Computed values

Crystal & Space group & Case & Functional & Result \\
\hline
copper hafnium selenide Cu$_{2}$HfSe$_{3}$ & C2/m & - & DFT-r2SCAN & net magnetic moment μ 0.00 μB/atom \\
Y-Ag compound YAg & Pm$\bar{3}$m & - & DFT-r2SCAN & r2SCAN square-wire resistivity ρ (w = 8 nm, T = 300 K) 26.8 μΩ cm \\
Cd$_{4}$Te$_{3}$S & Pmm2 & - & Boltzmann equation in r²SCAN+rVV10 & Wigner coherence term as a fraction of the total lattice thermal conductivity at room temperature (r2SCAN, Boltzmann transport) 2.65 %; κ$_{L}$ anisotropy (max/min) at room temperature from the r²SCAN phonon BTE 1.20; minimum principal component of κ$_{ph}$(300 K) from the BTE at the r²SCAN level 3.03 W/m-K; mean phonon Γ/ω at room temperature (r2SCAN BTE) 2.61 %; direction-averaged lattice thermal conductivity κ$_{L}$ at room temperature from dispersion-corrected r2SCAN 3.24 W/m-K \\
Ba-Mg-Pb compound BaMg$_{4}$Pb$_{2}$ & P4$_{2}$/mnm & no spin & DFT-r2SCAN & crystal density 5.40 g/cc; cohesive energy (E$_{coh}$) 2.42 eV per atom; N(E$_{F}$) 0.407 per eV per atom \\
barium copper oxide Ba$_{2}$Cu$_{3}$O$_{5}$ & Cmmm & - & r²SCAN+U & net magnetic moment μ 0.00 μB/atom \\
InAgGeS₄ & #82 & - & r²SCAN+rVV10 & bulk elastic modulus 39 GPa \\
yttrium copper antimonide Y$_{3}$Cu$_{3}$Sb$_{4}$ & I$\bar{4}$3d & - & DFT-HSE06 & lattice thermal conductivity along the most conductive direction at room temperature from the Boltzmann transport equation with HSE06 2.54 W/m-K \\
Rh6Sn3B2Bi2 & P-62m & - & the bands' velocities (r²SCAN, with PBEsol's spin-orbit correction) & ħω_p (r²SCAN) 2.50 eV \\